* CsRbLa2O4 in P-6m2, V_Cs⁰, supercell size: 32 atoms, reference: pure elements: DFT (PBEsol) ΔEf 2.81 eV
* V3GaO8 in Cm, Ti_V (site 1 of 3), Ti doping level: 16.7%: hybrid DFT (HSE06) (remark: doubtful: the cells may differ in a second way, such as a distortion that only some of them made, so their differences needn't come from the stated change) calculated largest spacing between adjacent energy levels near the Fermi level 2.094 eV, calculated E_gap (HOMO-LUMO) 2.094 eV
* HgZnSe2 in Cm: PET-MAD-S 1.6 (machine-learned potential) formation energy -0.55 eV atom⁻¹
* CaNiIn2 in Cmcm, (001) slab, d_slab = 11.3 Å: DFT (PBEsol) surface energy per unit area 1.22 J m⁻²
* CaZn2AlSn in F222: SG4 (remark: doubtful) density of states N(E) averaged over approximately EF ± 0.4 eV 0.263 states/eV per atom, mixing enthalpy with respect to I4/mmm CaZn2Al2 and I4/mmm CaZn2Sn2 0.293 meV per atom
* Sr2SbBr in I41/amd: DFT (PBEsol) Debye temperature (elastic) 199.4 K
* B20 nickel monosilicide, Fe_Ni, on 1 of 16 sublattice sites: LAK (remark: doubtful: the average over energy may be far from the value at the Fermi level itself, and can even change the other way) density of states N(E) averaged over approximately EF ± 0.4 eV 0.301 states/eV per atom
* ThTlTe2Br in P21/m, (100) slab, d_slab = 9.1 Å: MACE-MPA-0 (machine-learned potential) surface energy per unit area 0.04 J m⁻²
* SrPt4Ge12 in Im-3, Ga substituting for Ge, 1 in 24: DFT (PBEsol) substitution energy 0.13 eV
* ThIrAl in P-62m, (10-10) slab, d_slab = 18.5 Å: DFT (r2SCAN) vacuum work function 2.86 eV
* CdSbO2F in P21/m, ultrathin sheet, thickness of 2 layers: DFT (LDA) E_vac − E_CBM 4.38 eV
* Mg2GeO4 (magnesium orthogermanate) in Fd-3m, Cd_Ge, on 1 of 8 sublattice sites: DFT (r2SCAN) substitution energy 6.82 eV
* Zr2SnPtS8 in P-3m1, vanadium substitutional on Pt, on 1 of 4 sublattice sites: rev-vdW-DF2 substitution energy -0.46 eV
* Y4S3O4 in Amm2, As substituting for O (site 2 of 3), 1 in 12: rev-vdW-DF2 (remark: doubtful) net spin magnetisation per cell 0.110 μ_B, largest local spin magnetic moment μ_spin 0.036 μ_B
* InAu3 in Fm-3m: hybrid DFT (HSE06) (remark: doubtful: it includes the strain energy of another functional's geometry) formation energy -0.12 eV atom⁻¹
* La2MoO6 in P21/c, V_O⁰ (site 3 of 3), supercell size: 36 atoms: DFT (PBEsol) (remark: doubtful: two programs disagree under PBEsol) net spin magnetisation per cell 0.000 μ_B, largest local spin magnetic moment μ_spin 0.370 μ_B